First-principles data

full-Heusler Co2MnSn was studied in r2SCAN, where its cohesive energy equals 4.09 eV per atom.